First-principles data

At the rSCAN level, HfSiC2 (space group R3m, rhombohedral) shows a theoretical smallest direct gap of 1.570 eV.